Simulation summary

r2SCAN+U gives SrMnF5 (C2/c) an electron mass (along a) of 5.2 m_e and an electron mass (along b) of 12 m_e.
r2SCAN+U gives CrTiTaO6 (P-31c, #163) an electron density of states mass of 6.0 m_e, an effective density of conduction states at 300 K of 3.7e+20 per cm³, a distance to the next conduction band of its spin of 0.00 eV, a hole mass of 3.8 m_e, a hole density of states mass of 11 m_e and an effective density of valence states at 300 K of 9e+20 per cm³.
HSE06 predicts that C8H20Br4N2Pb (P2_1/c, #14) has a computed band gap of 3.2 eV.
r2SCAN+rVV10 predicts that Li4Y3UTe8 (R-3m, #166) has an electron effective mass of 0.43 m_e.
r2SCAN predicts that MnRuSn4 (I4/mcm, #140) has a computed band gap of 0.0 eV.
r2SCAN+rVV10 predicts that C14H14CdN2O5 (P-1, #2) has a bulk modulus of 19 GPa.
r2SCAN predicts that Sr9Pb3N2 (P-3m1, #164) has a formation energy of -0.8 eV/atom.
r2SCAN gives Sc3Ru2PdGa3 (P-62m) a field gradient Vzz (Ga) of 5.28 ×10²¹ V/m², a field gradient's asymmetry (Ga) of 0.46, a quadrupole coupling size (Ga) of 21.8 MHz and a highest NQR line (Ga) of 11.3 MHz.
r2SCAN+rVV10 predicts that K2NaLiTe2 (Ibam, #72) has an electron density of states mass of 0.26 m_e, an effective density of conduction states at 300 K of 3.2e+18 per cm³, a distance to the next conduction band of 0.81 eV, a hole mass of 1.4 m_e, a hole density of states mass of 4.1 m_e and an effective density of valence states at 300 K of 2.1e+20 per cm³.
r2SCAN gives Rb2BaHgF8 (P2/m, #10) an effective density of valence states at 300 K of 1.6e+21 per cm³, a distance to the next valence band of its spin of 0.00 eV and a distance to the valence top of the other spin of 0.02 eV.
r2SCAN shifted to the HSE06 gap predicts that Ba3PuO6 (P2_1/c, #14) has a refractive index at long wavelengths of 1.99, an electronic permittivity of 3.94, a refractive index at 589 nm of 2.04, a birefringence at long wavelengths of 0.025, a birefringence at 589 nm of 0.030 and a Abbe number of 26.
r2SCAN predicts that Ti2Fe2Ru2GaAl (P-4m2, #115) has a mean Bader basin volume (Ti) of 9.2 Å³, a mean Bader basin volume (Fe) of 14.2 Å³, a mean Bader basin volume (Ru) of 20.5 Å³, a mean Bader basin volume (Ga) of 13.0 Å³ and a mean Bader basin volume (Al) of 6.3 Å³.
r2SCAN predicts that TiP4O12 (C2/c, #15) has an electron mass (along c) of 3.1 m_e and an electron mass (along b) of 4.3 m_e.
r2SCAN predicts that the 99Ru Mössbauer spectrum of Ta2WRu (Fm-3m, #225) has an isomer shift against Ru metal (Ru) of 0.00 mm/s and a quadrupole coupling (Ru) of 0.00 mm/s.
r2SCAN predicts that LaYRu2Ga2 (P-3m1, #164) has a mean Bader charge (La) of 1.46 e, a mean Bader charge (Y) of 1.67 e, a mean Bader charge (Ru) of -1.29 e and a mean Bader charge (Ga) of -0.27 e.
r2SCAN predicts that Ca2Pd4CuSb3 (P-4m2, #115) has an electrons per atom (filled shells, Sb 5p) of 3.8 and a band centre from the Fermi level (filled shells, Sb 5p) of -3.39 eV.
r2SCAN+U gives In2CrVO6 (R3, #146) a computed band gap of 1.4 eV.
r2SCAN+rVV10 predicts that Ga2ZrCl6 (P2_1/c, #14) has a formation energy of -1.6 eV/atom.
r2SCAN gives BaCaCoN2 (C2/m) an electron mass (at 3° from a) of 0.76 m_e, an electron mass (along b) of 1.5 m_e and an electron mass (at 3° from the normal to the ab plane) of 2.0 m_e.
r2SCAN predicts that Ca2MgPt4Sn3 (P-4m2) has an interband ε2 (3 eV) of 7.6 and an interband ε2 (5 eV) of 5.7.
r2SCAN predicts that La6PuO12 (R-3, #148) has a volume of 17 Å³/atom.
r2SCAN predicts that FePd6Au (P4/mmm, #123) has a permittivity at 633 nm (ε1) of -15 and a permittivity at 633 nm (ε2) of 24.
r2SCAN+rVV10 gives TaNb2Se4S2 (Cm, #8) a states at the Fermi level of 0.19 per eV per atom.
r2SCAN predicts that La6CoNiSn2 (I4/mmm, #139) has a volume of 30 Å³/atom.
r2SCAN predicts that ZrV2B4 (Immm) has an absorption of a small sphere in water (400 to 700 nm) of 13 μm²/μm³ and an absorption of a small sphere in water (700 to 1350 nm) of 4.6 μm²/μm³.
r2SCAN + SOC gives Na2Ga2SiS6 (Fdd2, #43) a valence spin splitting of 0.00 meV and a conduction spin splitting of 0.00 meV.
r2SCAN+rVV10 predicts that AuSnS2 (R-3m, #166) has a unscreened plasma energy of free electrons of 3.40 eV, a least unscreened plasma energy over polarisations of 2.81 eV, a lowest plasmon of 1.31 eV, an interband onset of 1.86 eV, a width of clear window above plasmon of 0.54 eV and a sunlight absorbed by an opaque piece of 68 %.
r2SCAN predicts that LaNi3PtB (P6/mmm, #191) has a plasma frequency of 3.42 eV, a rms Fermi velocity of 4.03 ×10⁵ m/s, a resistivity times mean free path of 18.7 ×10⁻¹⁶ Ω m², a lowest plasma frequency of 2.19 eV, a highest plasma frequency of 5.06 eV and a resistivity times mean free path along best axis of 9.34 ×10⁻¹⁶ Ω m².
r2SCAN predicts that BiCuGe2O6 (C2/c, #15) has a distance to the next valence band of 0.00 eV.
r2SCAN+U predicts that Pb2Ni(PO4)2 (P2_1/c, #14) has a gap slope with pressure of 16.0 meV/GPa, a computed gap slope with log volume of -1.11 eV, a computed least direct gap slope with log volume of -1.11 eV, a log moment slope with log volume of -0.01 and a hydrostatic bulk modulus of 69.1 GPa.
r2SCAN+rVV10 predicts that NiNTe (P2_1/c, #14) has a permittivity at 633 nm (ε1) of 1.8 and a permittivity at 633 nm (ε2) of 7.2.
r2SCAN predicts that AgCrTiS4 (P2/m, #10) has a formation energy of -1.1 eV/atom.